DFT results

When rhombohedral Bi4Te3Se3 (R3m) is calculated with HSE06 + SOC, the Seebeck coefficient at zero doping and T = 600 K is 8 uV/K and the Seebeck coefficient at zero doping and T = 900 K is -12 uV/K.